Calculated properties

| Formula | System | Theory | Remark | Result |
|---|---|---|---|---|
| two-atom system of uncharged Na and As in free space | zero of energy at infinitely separated atoms, lowest electronic state obtained | scalar-relativistic LDA | not checked against measurements | interaction energy at a separation of 0.5 Å 728.6 eV; interaction energy at a separation of 0.6 Å 427.9 eV; interaction energy at a separation of 0.7 Å 254.7 eV; interaction energy at a separation of 0.8 Å 150.7 eV; interaction energy at a separation of 0.9 Å 90.88 eV; interaction energy at a separation of 1 Å 56.61 eV |
| an isolated pair of neutral Ba and Re atoms | lowest electronic state found, relative to the separate atoms | scalar-relativistic Hartree-Fock | not checked against measurements | interaction energy at a separation of 0.9 Å 523.9 eV; interaction energy at a separation of 1 Å 334.5 eV; interaction energy at a separation of 1.1 Å 215.8 eV |
| two-atom system of uncharged Se and Sn in free space | zero of energy at infinitely separated atoms, lowest electronic state obtained | scalar-relativistic LDA | not checked against measurements | interaction energy at a separation of 2.2 Å -5.622 eV |
| an isolated pair of neutral Br and Xe atoms | lowest electronic state found, relative to the separate atoms | scalar-relativistic Hartree-Fock | not checked against measurements | interaction energy at a separation of 2.2 Å 4.443 eV; interaction energy at a separation of 2.4 Å 2.404 eV; interaction energy at a separation of 2.6 Å 1.327 eV; interaction energy at a separation of 2.8 Å 0.744 eV; interaction energy at a separation of 3 Å 0.420 eV |
| two-atom system of uncharged Pd and Ir in free space | zero of energy at infinitely separated atoms, lowest electronic state obtained | scalar-relativistic PBE0 | not checked against measurements; lacks spin-orbit coupling, which matters here | interaction energy at a separation of 1.1 Å 155.4 eV; interaction energy at a separation of 1.2 Å 96.81 eV; interaction energy at a separation of 1.3 Å 60.46 eV; interaction energy at a separation of 1.4 Å 37.07 eV; interaction energy at a separation of 1.5 Å 22.24 eV; interaction energy at a separation of 1.6 Å 12.92 eV |
| two-atom system of uncharged Sc and Cu in free space | zero of energy at infinitely separated atoms, lowest electronic state obtained | scalar-relativistic Hartree-Fock | not checked against measurements | interaction energy at a separation of 1.8 Å 3.994 eV; interaction energy at a separation of 2 Å 2.044 eV; interaction energy at a separation of 2.2 Å 0.900 eV |
| two-atom system of uncharged N and Cu in free space | zero of energy at infinitely separated atoms, lowest electronic state obtained | scalar-relativistic LDA | not checked against measurements | interaction energy at a separation of 0.125 Å 9773.0 eV; interaction energy at a separation of 0.15 Å 7058.5 eV; interaction energy at a separation of 0.2 Å 3993.9 eV; interaction energy at a separation of 0.25 Å 2466.4 eV; interaction energy at a separation of 0.3 Å 1636.8 eV; interaction energy at a separation of 0.35 Å 1141.7 eV |
| an isolated pair of neutral Ni and La atoms | lowest electronic state found, relative to the separate atoms | scalar-relativistic CCSD(T) | not checked against measurements | interaction energy at a separation of 1 Å 142.6 eV; interaction energy at a separation of 1.3 Å 30.42 eV; interaction energy at a separation of 1.4 Å 17.43 eV; interaction energy at a separation of 1.5 Å 9.279 eV; interaction energy at a separation of 1.6 Å 4.230 eV; interaction energy at a separation of 1.8 Å -0.625 eV |
| an isolated pair of neutral As and Sr atoms | lowest electronic state found, relative to the separate atoms | scalar-relativistic ωB97M-V | not checked against measurements | interaction energy at a separation of 0.3 Å 8051.8 eV; interaction energy at a separation of 0.35 Å 5437.0 eV; interaction energy at a separation of 0.4 Å 3780.4 eV; interaction energy at a separation of 0.45 Å 2698.3 eV; interaction energy at a separation of 0.5 Å 1994.4 eV; interaction energy at a separation of 0.6 Å 1105.8 eV |
| an isolated pair of neutral Kr atoms | lowest electronic state found, relative to the separate atoms | scalar-relativistic r2SCAN | this method missed its lab check on noble gases' repulsion below 80 eV | interaction energy at a separation of 3.5 Å 0.033 eV; interaction energy at a separation of 3.75 Å 0.003 eV |
| two-atom system of uncharged Li and Hg in free space | zero of energy at infinitely separated atoms, lowest electronic state obtained | scalar-relativistic r2SCAN | not checked against measurements | interaction energy at a separation of 2.6 Å -0.170 eV |
| two-atom system of uncharged Cl and Ar in free space | zero of energy at infinitely separated atoms, lowest electronic state obtained | scalar-relativistic Hartree-Fock | not checked against measurements | interaction energy at a separation of 1 Å 89.85 eV; interaction energy at a separation of 1.1 Å 58.72 eV; interaction energy at a separation of 1.2 Å 39.31 eV; interaction energy at a separation of 1.3 Å 27.24 eV; interaction energy at a separation of 1.4 Å 19.75 eV; interaction energy at a separation of 1.5 Å 15.04 eV |
| isolated neutral Ir–Ir atom pair | zero of energy at infinitely separated atoms, lowest electronic state obtained | scalar-relativistic ωB97M-V | not checked against measurements; lacks spin-orbit coupling, which matters here | interaction energy at a separation of 1.1 Å 186.1 eV; interaction energy at a separation of 1.2 Å 112.1 eV; interaction energy at a separation of 1.3 Å 66.66 eV; interaction energy at a separation of 1.4 Å 38.85 eV; interaction energy at a separation of 1.5 Å 21.85 eV; interaction energy at a separation of 1.6 Å 11.55 eV |
| two-atom system of uncharged K and Ni in free space | zero of energy at infinitely separated atoms, lowest electronic state obtained | scalar-relativistic CCSD(T) | not checked against measurements | interaction energy at a separation of 1.1 Å 40.40 eV; interaction energy at a separation of 1.2 Å 25.09 eV; interaction energy at a separation of 1.3 Å 15.28 eV; interaction energy at a separation of 1.4 Å 9.137 eV; interaction energy at a separation of 1.5 Å 5.551 eV; interaction energy at a separation of 2 Å 0.283 eV |
| two-atom system of uncharged Sb and Tl in free space | zero of energy at infinitely separated atoms, lowest electronic state obtained | scalar-relativistic MP2 | not checked against measurements; lacks spin-orbit coupling, which matters here | interaction energy at a separation of 1.2 Å 145.4 eV; interaction energy at a separation of 1.3 Å 93.35 eV; interaction energy at a separation of 1.4 Å 60.22 eV; interaction energy at a separation of 1.5 Å 38.88 eV; interaction energy at a separation of 1.6 Å 24.98 eV; interaction energy at a separation of 1.8 Å 9.842 eV |
| two-atom system of uncharged Sc and Br in free space | zero of energy at infinitely separated atoms, lowest electronic state obtained | scalar-relativistic MP2 | not checked against measurements; less sure, as one determinant describes the pair poorly | interaction energy at a separation of 1.1 Å 81.77 eV |
| two-atom system of uncharged H and F in free space | zero of energy at infinitely separated atoms, lowest electronic state obtained | scalar-relativistic PBE0 | not checked against measurements | interaction energy at a separation of 0.05 Å 1930.6 eV; interaction energy at a separation of 0.07 Å 1246.3 eV; interaction energy at a separation of 0.1 Å 759.8 eV; interaction energy at a separation of 0.125 Å 544.6 eV; interaction energy at a separation of 0.15 Å 406.4 eV; interaction energy at a separation of 0.2 Å 241.8 eV |
| two-atom system of uncharged Si and Ta in free space | zero of energy at infinitely separated atoms, lowest electronic state obtained | scalar-relativistic r2SCAN | not checked against measurements | interaction energy at a separation of 0.6 Å 791.4 eV; interaction energy at a separation of 0.7 Å 464.6 eV; interaction energy at a separation of 0.8 Å 289.6 eV |
| two-atom system of uncharged S and Co in free space | zero of energy at infinitely separated atoms, lowest electronic state obtained | scalar-relativistic PBE0 | not checked against measurements | interaction energy at a separation of 0.2 Å 8239.2 eV; interaction energy at a separation of 0.25 Å 5183.3 eV; interaction energy at a separation of 0.3 Å 3387.0 eV; interaction energy at a separation of 0.35 Å 2290.8 eV; interaction energy at a separation of 0.4 Å 1589.7 eV; interaction energy at a separation of 0.45 Å 1134.5 eV |
| two-atom system of uncharged He and Zn in free space | zero of energy at infinitely separated atoms, lowest electronic state obtained | scalar-relativistic Hartree-Fock | not checked against measurements | interaction energy at a separation of 0.25 Å 789.3 eV; interaction energy at a separation of 0.3 Å 509.2 eV; interaction energy at a separation of 0.35 Å 343.9 eV; interaction energy at a separation of 0.4 Å 242.1 eV; interaction energy at a separation of 0.45 Å 176.9 eV; interaction energy at a separation of 0.5 Å 133.1 eV |
| two-atom system of uncharged Ga and Ba in free space | zero of energy at infinitely separated atoms, lowest electronic state obtained | scalar-relativistic r2SCAN | not checked against measurements | interaction energy at a separation of 1.3 Å 57.75 eV; interaction energy at a separation of 1.4 Å 39.68 eV; interaction energy at a separation of 1.5 Å 27.27 eV; interaction energy at a separation of 1.6 Å 18.71 eV; interaction energy at a separation of 1.8 Å 8.647 eV; interaction energy at a separation of 2 Å 3.718 eV |
| two-atom system of uncharged S and Re in free space | zero of energy at infinitely separated atoms, lowest electronic state obtained | scalar-relativistic LDA | not checked against measurements; lacks spin-orbit coupling, which matters here | interaction energy at a separation of 1 Å 121.1 eV; interaction energy at a separation of 1.1 Å 74.55 eV; interaction energy at a separation of 1.2 Å 45.98 eV; interaction energy at a separation of 1.3 Å 26.45 eV; interaction energy at a separation of 1.4 Å 13.93 eV; interaction energy at a separation of 1.5 Å 5.903 eV |
| two-atom system of uncharged Ti and Zr in free space | zero of energy at infinitely separated atoms, lowest electronic state obtained | scalar-relativistic PBE0 | not checked against measurements | interaction energy at a separation of 2 Å -1.889 eV |
| two-atom system of uncharged P and Rb in free space | zero of energy at infinitely separated atoms, lowest electronic state obtained | scalar-relativistic CCSD(T) | not checked against measurements | interaction energy at a separation of 0.5 Å 1134.6 eV; interaction energy at a separation of 0.6 Å 638.0 eV; interaction energy at a separation of 0.7 Å 389.9 eV; interaction energy at a separation of 0.8 Å 256.3 eV; interaction energy at a separation of 0.9 Å 175.2 eV; interaction energy at a separation of 1 Å 119.3 eV |